vacant O site with NH introduced, near the interface of amorphous SiO2 on amorphous InGaZnO4, 6.4 angstroms inside the InGaZnO4 (amorphous) from interface 1
functional: TASK
remark: one site in one model; the glass itself may hold the carrier; the passivant doesn't stay bonded at the defect; a nearby site is lower; a lower state of another sort isn't counted; includes a wider rearrangement of the stack; an unsure charge correction; the same calculation in HSE06 missed its lab check
ε(+6/+3) − E_VBM, a-InGaZnO4: 0.45 eV

zinc blende SiGe, complex formed by P on the Ge site and interstitial O (P_Ge–O_i), an ordered alloy, charge 0, spin 1/2, about Cs symmetry, nucleus: Ge with 4 Si at 2.40 to 2.41 Å, 7.86 Å from the atom with the most spin, mean of 4 alike
functional: hybrid DFT (HSE06)
remark: this charge is never the stable one; probably depends on the cell's size; sensitive to the k-mesh; rough, as it's sensitive to the k-mesh; the isotropic part lacks core polarization
smallest-magnitude principal value of the ⁷³Ge hyperfine tensor: -12.0 MHz
intermediate-magnitude principal value of the ⁷³Ge hyperfine tensor: -12.3 MHz
⁷³Ge principal hyperfine coupling constant (largest in magnitude): -12.8 MHz

amorphous In-Ga-O with In:Ga = 1:2, In atom (bonded to 5 O; 3.75 Å from the defect) at an O vacancy holding one H (charge -1; as H on metal; the missing O was bonded to 3 In and 1 Ga; nearest metals Ga at 1.8 Å, In at 2.2 Å, In at 2.4 Å, In at 2.7 Å and Ga at 2.8 Å)
functional: DFT (r2SCAN)
remark: such values missed their lab check, which had only other elements; a learned potential made the glass; metals trap two of the electrons, and in HSE06 such forms are almost never as stable as charge +1; includes a lasting rearrangement of the glass
¹¹⁵In quadrupolar coupling constant C_Q: 209 MHz
EFG asymmetry parameter η: 0.57

β-Ga2O3 (C2/m), Ti on Ga's site next to Zn on Ga's site, in its lowest form at each charge
functional: hybrid DFT (HSE06)
remark: not checked against measurements
relaxation volume ΔV_rel of the -1 charge state, Fermi energy at the valence band edge: 6.4 Å3
relaxation volume (charge state -1, electron reservoir at the CBM): -1.0 Å3

reaction Ir(cyclo[CCH2CH2CHCHCH2CH2CH])(MeCp)* → Ir(MeCp)* + cyclo[CCH2CH2CHCHCH2CH2CH]* on Ir(111) precovered with 3.7 N per nm², surface cell area 1.61 nm²
functional: rev-vdW-DF2
remark: this method missed its lab check on clean surfaces' barriers; DFT didn't follow the whole path; the clean surface's cell may differ in width; the clean surface's value is doubtful
TS energy shift, covered minus clean surface, gas-referenced: 0.83 eV

baddeleyite-type HfO2, Lu on the Hf site (LuHf), charge +1, spin 1, about C1 symmetry, nucleus: O with 3 Hf at 2.05 to 2.17 Å, 3.86 Å from the atom with the most spin
functional: hybrid DFT (HSE06)
remark: a lower, rearranged state exists
atomic p spin population ρp (PAW sphere): 0.113 electrons

reaction Rh(cod)(Cp)* → Rh(Cp)* + cod* on Rh(211), cod: 1,5-cyclooctadiene
functional: harmonic transition-state theory on r2SCAN+rVV10//rev-vdW-DF2
remark: the same calculation in rev-vdW-DF2 missed its lab check on barriers; an adsorbate's ring lies on the surface, and has nearly left its metal; DFT didn't follow the whole path; the slab's lower magnetic state isn't used
log10(k1/s⁻¹), forward step, T = 200 °C: 8.5
log10(k1/s⁻¹), forward step, T = 300 °C: 9.3
log10(k1/s⁻¹), forward step, T = 400 °C: 9.9
300 °C reverse rate constant per site at unit coverages, log10(k/s⁻¹): -5.0

In-Ga-Zn oxide (amorphous, 1:4:1 metal atomic ratio), O atom (neighbours Ga at 1.85 Å (which has 4 O), Ga at 2.01 Å (5 O), In at 2.04 Å (6 O)), quenched, defect-free, sample ID 7
functional: HSE06 ΔSCF on r2SCAN geometries
remark: not checked against measurements; a learned potential made the glass
O 1s XPS binding energy shift vs. the mean over O atoms in the defect-free film: -0.34 eV

gas-phase dissociation La(SiMe3)Cl2⁺ → La(SiMe3)Cl + Cl⁺
functional: ωB97M-V//ωB97X-D3(BJ)
remark: not checked against measurements
energy change on dissociation at 0 K: 11.69 eV

substrate-free Hf0.5Zr0.5O2 film 6 cation layers thick, cut parallel to the (101) plane of the tetragonal P42/nmc crystal, indexed on a 3.6 × 3.6 × 5.2 Å cell, Hf and Zr in alternate planes, with 2 H2O taken up on each face, doped with 1 Sr for Hf and 1 O vacancy per 45 Å² cell, dopants in the outermost cation layer at the face with the higher vacuum level before doping
functional: one-shot HSE06 on r2SCAN+rVV10 orbitals and geometries
remark: not checked against measurements
solution energy relative to rock-salt SrO and monoclinic HfO2: -1.459 eV per Sr

reaction Ti(CH3)Cl3* + H* → Ti(CH3)Cl2* + HCl* on Al-terminated γ-TiAl(110) precovered with 8.8 H per nm², surface cell area 1.37 nm²
functional: harmonic transition-state theory on optB88-vdW//rev-vdW-DF2
remark: the same calculation in rev-vdW-DF2 missed its lab check on clean surfaces' barriers; only an estimate, as no saddle converged; may be too fast, as any rise to the separated fragments isn't counted
log10(kf/s⁻¹) at 200 °C, per site at unit coverages: -8.8
log10(kf/s⁻¹) at 300 °C, per site at unit coverages: -4.7
log10(kf/s⁻¹) at 400 °C, per site at unit coverages: -1.8

In-Ga-Zn oxide (amorphous, 2:3:1 metal atomic ratio), O atom (bonded to 1 In and 2 Ga at 1.84 to 2.20 Å), quenched, defect-free, sample ID 8
functional: DFT (r2SCAN)
remark: such values missed their lab check; a learned potential made the glass
C_Q(¹⁷O): 6.11 MHz
EFG asymmetry parameter η: 0.50

A-type La2O3, complex formed by Hf on the La site and Sr on the La site (HfLa–SrLa), charge -2, on the O site with 4 La at 2.37 to 2.45 Å, atom: Sr with 7 O at 2.42 to 3.01 Å, part of the defect
functional: HSE06 ΔSCF on r2SCAN geometries
remark: such values missed their lab check, which had only other elements
Sr 3d XPS chemical shift vs. Sr on the La site (q = -1): 0.13 eV

a 5-atom Ta cluster on bare ZrN(100), lowest form found, unreacted with the surface
functional: r2SCAN+rVV10
remark: this method missed its lab check; the program warned about an electronic state
binding energy per atom relative to isolated adatoms (positive = bound): 1.72 eV
reaction energy for cluster(N) → cluster(N−1) + isolated adatom, all adsorbed: 1.62 eV
energy per atom relative to the bulk metal: 1.77 eV
mean adsorption energy per atom relative to free atoms (positive = exothermic): 6.54 eV
reaction energy for dissociation into adsorbed fragments of 3 and 2 atoms: 2.89 eV

HfZrO4 (Pc), Al on Zr's site next to W on Hf's site, polar orthorhombic phase, Hf and Zr in alternate (001) planes, charge 0, spin 1/2, about C1 symmetry, nucleus: W with 7 O at 1.91 to 2.25 Å, part of the defect and with the most spin
functional: r2SCAN on HSE06 geometries
integrated spin magnetization in the atom's Voronoi volume: 0.731 electrons

In-Ga-Zn oxide (amorphous, 3:1:2 metal atomic ratio), O atom (bonded to 2 In, 1 Ga and 1 Zn; 3.84 Å from the defect) at an O vacancy holding one H (charge -1; as H on metal; the missing O was bonded to 1 In and 3 Zn; nearest metals Zn at 1.7 Å, Zn at 1.9 Å, In at 2.0 Å, Zn at 2.1 Å and Zn at 3.3 Å)
functional: DFT (r2SCAN)
remark: not checked against measurements; a learned potential made the glass; it may ionize in a larger cell; metals trap two of the electrons, and in HSE06 such forms are almost never as stable as charge +1; without the cell's charged background, about 0.2 eV higher per unit of positive charge; with the core hole its sign may differ
initial-state ΔBE(O 1s) vs. the O mean in the defect-free film: 0.04 eV
defect-induced initial-state shift in the O 1s binding energy of the same atom: -0.02 eV

amorphous In-Ga-Zn oxide (In:Ga:Zn = 2:1:3), Zn atom (bonded to 5 O; 3.63 Å from the defect) at an O vacancy holding one H (charge -1; as H on metal; the missing O was bonded to 1 In and 3 Zn; nearest metals Zn at 2.0 Å, Zn at 2.2 Å, In at 2.2 Å, Zn at 2.4 Å and Zn at 3.2 Å)
functional: DFT (r2SCAN)
remark: not checked against measurements; a learned potential made the glass; it may ionize in a larger cell; metals trap two of the electrons, and in HSE06 such forms are almost never as stable as charge +1; without the cell's charged background, about 0.2 eV higher per unit of positive charge; with the core hole its sign may differ
initial-state ΔBE(Zn 1s) vs. the Zn mean in the defect-free film: -0.42 eV
defect-induced initial-state shift in the Zn 1s binding energy of the same atom: 0.09 eV

monoclinic ZrO2, complex formed by Cl on the O site and interstitial H (Cl_O–H_i), charge -1, at a 3-fold site of O, C1 symmetry, local vibrational mode: the highest of 3
functional: DFT (r2SCAN)
fractional contribution of the defect's hydrogen atom to the kinetic energy of the mode: 0.98

AlN(0001), with NH2 on three in four of the top Al atoms and NH3 on the rest, F atom (in C5HF6O2, which has no bond to the surface; bonded to C; one of 6 alike) of reacted hexafluoroacetylacetone (enol) (split into C5HF6O2 (with no bond to the surface) and H (on N)), coverage 1.00 per nm²
functional: HSE06 ΔSCF on r2SCAN+rVV10 geometries
remark: not checked against measurements; the slab has an unscreened polarization field; other products may be lower
core-level F 1s binding-energy shift relative to F bonded to C in gaseous Hhfac, a mean over 6 such atoms: -2.65 eV

In-Ga-Zn oxide (amorphous, 1:3:6 metal atomic ratio), O atom (bonded to 2 Ga and 1 Zn; 3.02 Å from the defect) at an O vacancy with one H 2.3 Å away (charge -1; as H on metal; the missing O was bonded to 1 Ga and 3 Zn; the metals nearest to the vacant site are Ga at 1.5 Å, Zn at 1.7 Å, Zn at 1.7 Å, Zn at 2.6 Å and In at 3.4 Å)
functional: HSE06 on r2SCAN geometries
remark: such values missed their lab check; a learned potential made the glass; metals trap two of the electrons, and in HSE06 such forms are almost never as stable as charge +1
C_Q(¹⁷O): 4.79 MHz

dissociation of Si2Cl6* into SiCl2SiCl3* and Cl* on the Si-terminated Mo3Si(110) surface precovered with 8.9 Si atoms/nm², surface cell area 1.35 nm²
functional: RPBE//rev-vdW-DF2
remark: the saddle is mainly another motion than the bond's breaking; the reactant is unbound in this method, so this means little
intrinsic activation energy of the surface step, from the adsorbed reactant: 0.81 eV

near-interface N vacancy in HfO2/GaN(0001), in GaN, 3.5 Å from interface 2 (GaN (000-1), N face, against HfO2), 4 Ga neighbours
functional: HISS
remark: one site in one model; the same calculation in HSE06 missed its lab check
E(+3/+1) − EV, with EV of GaN: 1.22 eV
E(+1/-1) − EV, with EV of GaN: 3.71 eV

splitting of surface-bound SiClI2 into surface-bound SiClI and one iodine adatom on the nickel/silicon-terminated (010) face of NiSi (b the shortest axis, c the longest)
functional: r2SCAN+rVV10//rev-vdW-DF2
remark: the same calculation in rev-vdW-DF2 missed its lab check; the barrier may be too low, as DFT didn't follow the whole path
intrinsic activation energy of the surface step, from the adsorbed reactant: 0.20 eV

TiSi (Pnma), Li on the Ti site (LiTi), chemical potentials bounded by the elemental phases or spontaneous vacancy formation, competing compounds not considered
functional: optB86b-vdW on r2SCAN geometries
remark: not checked against measurements
solution energy of Li under Ti-rich conditions, relative to bulk Li: 2.00 eV
solution energy of Li under Si-rich conditions, relative to bulk Li: 0.45 eV